DFT (PBEsol) predicts that lead on the indium site (Pb$_{\mathrm{In}}$) (site 1 of 2) in calcium indium silicide (CaIn$_2$Si$_2$) (P4mm) (12.5% Pb substitution) has an average bond length at the dopant site (10 nearest neighbors) of 3.307 Å and a change in cell volume per atom of -0.060 %.